First-principles data

Si, tellurium-vacancy complex (Te_Si–V_Si), charge +1, spin 1/2, about Cs symmetry, nucleus: Si with 4 Si at 2.35 to 2.36 Å, 3.83 Å from the atom with the most spin, mean of 2 alike / HSE06 (remark: the isotropic part lacks core polarization) / Si-29 contact hyperfine constant: -26.8 MHz / A_dip(²⁹Si) (A∥ = A_iso + 2A_dip): -5.01 MHz